{"formula": "LuNbO4 (lutetium niobate)", "sg": "Cmc2_1", "xc": "LDA", "volume per atom [Å3/atom]": 12.8}
{"formula": "Mg3Se2Te", "sg": "Imm2", "xc": "PBEsol", "E_form [eV per atom]": -1.07}
{"formula": "Cs2CaCd2Se4", "sg": "C2/m", "xc": "r2SCAN+D3(BJ)-ATM", "static k value": 10.1}
{"formula": "Al5Y", "sg": "P4/mmm", "xc": "HSE06", "E_form [eV per atom]": -0.14}